Computed values

At the PBE level, the (11-20) wurtzite Si0.5Ge0.5 surface (7.9 Å film, hydrogen-capped) shows a surface energy referenced to the bulk and molecular H2 of 0.239 J m⁻².